DFT results

With r²SCAN, we obtain for trigonal Sr$_3$Al$_3$Ge$_2$SbO$_{14}$ (P321) (temperature: 1000, phases: crystal) a V$_{cryst}$ (AIMD, 1000 K) of 13.48 Å^3/atom. Calculations on the orthorhombic La$_3$As$_2$Cl (010) surface (Immm) with r²SCAN yield a workfunction of 2.41 eV. With Boltzmann equation in r²SCAN, we obtain for orthorhombic Ba$_3$InN (Amm2) (temperature: 300) a mean fractional phonon linewidth ⟨Γ/ω⟩ at T = 300 K from r²SCAN of 5.5 % and a r2SCAN BTE coherent share of κ$_{lat}$ at 300 K of 10.98 %. Calculations on monoclinic Ba$_2$MnO$_3$ (C2/c) with r²SCAN yield a magnetic moment of 0.00 μB per atom. With r²SCAN, we obtain for tetragonal Zr$_4$AlGe (I422) an atomic volume of 20.5 Å^3/atom. Calculations on tetragonal Sc$_4$AgCd$_3$ (P4/mmm) with r²SCAN yield a magnetic moment of 0.00 μB per atom. Calculations on the tetragonal Ga$_4$SnSb$_2$Te (100) surface (I$\bar{4}$) with r²SCAN+rVV10 yield a γ$_{surf}$ of 0.75 J/m^2. Calculations on hexagonal CaBeGe (P$\bar{6}$m2) with r²SCAN yield a shear modulus of 51 GPa and a Young's modulus of 120 GPa. With r²SCAN, we obtain for monoclinic palladium disulfide (C2/c) a formation energy per atom of -0.31 eV/atom. Experimentally, PdS2 (Pbca) has a formation enthalpy of -18.7 kcal/mol, or -0.27 eV/atom (298 K). With the bands' velocities (r²SCAN, with PBEsol's spin-orbit correction), we obtain for orthorhombic Mg$_3$Ir$_2$P$_2$ (Cmcm) a Drude plasma frequency from r2SCAN, SOC-corrected where applicable of 1.94 eV. Calculations on rhombohedral CaPbTe$_2$ (R$\bar{3}$m) (temperature: 300, mass of: Ca, mass: 207.2) with Boltzmann equation in r²SCAN, with Ca's mass set to 207.2 yield a share of κ$_{lat}$ due to interband phonon tunnelling at 300 K (r2SCAN, Boltzmann equation, mass substitution on one element) of 6.37 %, a relative weight of four-phonon processes in the scattering of heat-conducting phonons at 300 K after changing the mass of one atomic species (r2SCAN Boltzmann transport) of 15.0 %, a mean free path above which phonons carry half of the heat at 300 K (Boltzmann transport equation, r²SCAN, altered mass for one element) of 14.2 nm, a κ$_L$ along a at 300 K (BTE, r2SCAN, one element's mass modified) of 1.73 W/mK, a r2SCAN lattice thermal conductivity κ$_{lat}$ in the b direction at 300 K from the Boltzmann transport equation with one element's mass altered of 1.73 W/mK and a phonon thermal conductivity in the c direction at 300 K from the BTE with r2SCAN force constants and one element assigned a different mass of 1.85 W/mK. With r²SCAN+rVV10, we obtain for hexagonal aluminum monoselenide (P6$_3$/mmc) a lattice thermal conductivity along the a axis at 300 K from the Boltzmann transport equation with r2SCAN of 34.31 W/mK, a κ$_{ph}$(300 K) parallel to b from the Peierls–Boltzmann equation at the r²SCAN level of 34.31 W/mK, a c-axis lattice thermal conductivity at 300 K from the Boltzmann transport equation with r2SCAN of 2.00 W/mK, a MFP below which phonons contribute 50% of κ$_{lat}$ at 300 K (r²SCAN, BTE) of 96.9 nm, a direction-averaged phonon thermal conductivity of the isotopically pure crystal at 300 K from the Boltzmann transport equation with r2SCAN of 27.02 W/mK and a relative weight of four-phonon processes in the scattering of heat-conducting phonons at 300 K (r2SCAN Boltzmann transport) of 12.1 %. Calculations on GdFeO3-type BiRhO$_3$ with r²SCAN+rVV10 yield a compression modulus of 200 GPa. With QSGW with the vertex, we obtain for orthorhombic HfSnO$_4$ (Cmmm) a QP energy gap at the vertex-corrected QSGW level of 5.37 eV and an E$_g$^dir (QSGW + vertex) of 5.37 eV. Calculations on B2 ScMg (Pm$\bar{3}$m) with r²SCAN yield an atomic volume of 23.3 Å^3/atom. With linear response in r²SCAN, we obtain for monoclinic ScZr$_5$N$_6$ (C2/m) an electron-phonon coupling parameter λ$_{el}$-ph of 0.66. Calculations on monoclinic Cu$_2$ZnGeSe$_2$S$_2$ (C2) with r²SCAN yield a compression modulus of 75 GPa. Calculations on tetragonal Mg$_2$FeAlPO$_3$ (P4/nmm) with Meep, on r²SCAN yield a dense-line contrast of the mask of 100 % and a mask-induced best-focus difference between two pitches of 7.7 nm. With r²SCAN, we obtain for the (110) surface of Mn5O8 (C2/m) a γ$_{surf}$ of 1.10 J/m^2. Calculations on Sc2RuCd (P4/mmm) with isotropic Eliashberg theory in r²SCAN yield a r2SCAN-based isotropic Migdal–Eliashberg critical temperature corrected for spin-orbit interaction where applicable of 0.0 K. With r²SCAN+rVV10, we obtain for the cubic BaBi$_3$ (210) surface (Pm$\bar{3}$m) a workfunction of 3.50 eV. With r²SCAN, we obtain for rhombohedral Ba$_3$SrZn$_2$W$_2$O$_{12}$ (R3m) a lattice thermal conductivity along the a axis at 300 K from the Boltzmann transport equation with r2SCAN of 2.30 W/mK, a κ$_{ph}$(300 K) parallel to b from the Peierls–Boltzmann equation at the r²SCAN level of 2.30 W/mK, a c-axis lattice thermal conductivity at 300 K from the Boltzmann transport equation with r2SCAN of 2.34 W/mK, a MFP below which phonons contribute 50% of κ$_{lat}$ at 300 K (r²SCAN, BTE) of 6.5 nm, a direction-averaged phonon thermal conductivity of the isotopically pure crystal at 300 K from the Boltzmann transport equation with r2SCAN of 2.32 W/mK and a relative weight of four-phonon processes in the scattering of heat-conducting phonons at 300 K (r2SCAN Boltzmann transport) of 21.3 %. Calculations on tetragonal Fe$_9$ZnGe$_2$ (P4/mmm) with r²SCAN yield a formation energy per atom of -0.05 eV/atom. With DD-r²SCANH with spin-orbit coupling, we obtain for double perovskite Cs$_2$KInF$_6$ a DD-r²SCANH direct–fundamental gap difference E$_g$,dir − E$_g$ of 0.24 eV.